First-principles data

Sc2CF2 [R-3m] by r2SCAN+D3(BJ) -> average electron effective mass 0.68 m₀
bismuth molybdenum oxide (Bi2MoO6) [C2/m] by GGA-PBEsol (remark: doubtful) -> average electron effective mass 4.99 m₀
Ba3SrSeTe3 [Amm2] by GGA-PBEsol (remark: doubtful) -> average electron effective mass 0.36 m₀
barium lanthanum tin oxide (BaLa2SnO6) [P21/c] by r²SCAN -> average electron effective mass 0.54 m₀
Ga2Al2NP3 [Cm] by r2SCAN+SOC -> average electron effective mass 0.33 m₀
Al3GaSe2S2Te2 [P1] by r²SCAN -> average electron effective mass 0.40 m₀
SnZnS2 [Cm], sheet, 2 layers by LDA -> average electron effective mass 0.35 m₀
rubidium silver cobalt chloride (Rb2AgCoCl6) [P-3m1] by r²SCAN -> average electron effective mass 1.95 m₀
francium sodium hydride (FrNaH2) [P4/nmm] by MS-PBEl -> average electron effective mass 0.45 m₀
K3RbCdP2 [R3m] by r2SCAN+D3(BJ) -> average electron effective mass 0.29 m₀
rubidium indium sulfide (RbInS2) [R-3m] by GGA-PBEsol -> average electron effective mass 0.20 m₀
CdBeZnHgTe4 [I-4] by TASK (remark: doubtful) -> average electron effective mass 0.16 m₀
AlAsSiS [P3m1] by HSEsol -> average electron effective mass 0.54 m₀
GeAsSe [C2/m] by r2SCAN+D3(BJ)-ATM (remark: doubtful) -> average electron effective mass 0.16 m₀
LiTlCl4 [C2/m], sheet, 3 layers by LDA -> average electron effective mass 0.50 m₀
AgGaP2S6 [C2], nanosheet, 2L by r2SCAN+D3(BJ) -> average electron effective mass 0.41 m₀
Al2NP [Pmc21] by HSE06 -> average electron effective mass 0.26 m₀
lithium rhenium bromide (Li2ReBr6) [P-31m] by r2SCAN+rVV10 (remark: not the ground state; doubtful) -> average electron effective mass 2.29 m₀
Ca6SiGeO2 [Fm-3m] by r²SCAN (remark: doubtful: the gap is so narrow that the bands may be inverted) -> average electron effective mass 0.05 m₀
InGeTe3 [P-31m] by r2SCAN+D3(BJ) (remark: doubtful) -> average electron effective mass 0.39 m₀
Tl2ZnSiTe4 [I-42m] by LDA -> average electron effective mass 0.35 m₀
K4Pt2Te3Se [Cm] by MS-PBEl (remark: doubtful) -> average electron effective mass 0.43 m₀
BSe [P-3m1], nanosheet, 3L by LDA+SOC -> average electron effective mass 0.33 m₀
NaCu3ZrSe2S2 [Cmm2] by GGA-PBEsol -> average electron effective mass 0.29 m₀
hafnium titanium tin sulfide (HfTiSnS6) [R3], nanosheet, 2L by rVV10 -> average electron effective mass 0.58 m₀
Ge2Sn2Se3Te [Amm2] by rVV10 -> average electron effective mass 0.26 m₀
InGa3Al2AsSb5 [P1] by GGA-PBEsol (remark: doubtful: the gap is so narrow that the bands may be inverted) -> average electron effective mass 0.02 m₀
cesium beryllium fluoride (CsBeF3) [P212121] by r²SCAN -> average electron effective mass 0.53 m₀
Mo3S3SeTe2 [Cm], sheet, 2 layers by r2SCAN+D3(BJ) (remark: doubtful) -> average electron effective mass 0.52 m₀
YSI [Pmmn] by HISS (remark: doubtful) -> average electron effective mass 0.66 m₀
Hf2ZrSnS8 [Pm], sheet, 2 layers by r2SCAN+D3(BJ) -> average electron effective mass 0.34 m₀
WMo2Se4Te2 [Cm] by r²SCAN (remark: doubtful) -> average electron effective mass 0.61 m₀